{"compound": "tetragonal ZrO2 (P42/nmc)", "system": "film constrained in plane to the (011) net of the polar phase, biaxially strained by +2%, in its own energetically favored orientation", "method": "LDA", "remark": "not checked against measurements", "minimum pseudocubic lattice parameter [Å]": 5.034, "second-longest pseudocubic lattice parameter [Å]": 5.034}
{"compound": "silicon and titanium co-doped tetragonal-phase HfO2 (P42/nmc), at 6.25% and 6.25% of cation sites, respectively", "system": "zero stress, one Hf28Si2Ti2O64 special quasirandom structure (SQS)", "method": "LDA", "remark": "not checked against measurements; the tetragonal cell is distorted, and is tetragonal only on average", "minimum pseudocubic lattice parameter [Å]": 4.965, "second-longest pseudocubic lattice parameter [Å]": 4.978, "maximum pseudocubic lattice parameter [Å]": 5.142}